Calculated properties

| Formula | Case | Theory | Mean anion travel with respect to the cation sublattice [Å] | Effective charge of an anion over its travel [e] |
|---|---|---|---|---|
| Be-substituted polar orthorhombic Hf0.5Zr0.5O2 with Be on 3.12% of cation sites and 1.56% of the O sites vacant to compensate it | (001) film with ε_xx = ε_yy = +2% in the film plane, one Zr16Hf15BeO63 SQS supercell, homogeneous reversal via space group Pbcm, O atoms traversing the cation planes | r²SCAN+rVV10 | 0.808 | -1.99 |
| wz-AlN:Li,Ta with 12.5% Li and 12.5% Ta as percentages of all cation sites | zero stress, one Al36Li6Ta6N48 SQS supercell, coherent switching path through the planar layered-hexagonal structure | r²SCAN+rVV10 | 0.992 | -3.00 |
| cerium-doped ZrO2 in the polar Pca2_1 phase, Ce on 6.25% of cation sites | Zr30Ce2O64 SQS (one configuration), (111) film strained biaxially by +1%, collective polarization reversal, o-t-o path | r²SCAN+rVV10 | 0.536 | -1.96 |
| polar orthorhombic (Pca21) ZrO2 with Si on 3.12% of the cation sites and Sn on 3.12% of the cation sites | stress-free, single Zr30SiSnO64 special quasirandom structure, collective polarization reversal through the nonpolar tetragonal intermediate | r²SCAN+rVV10 | 0.450 | -1.95 |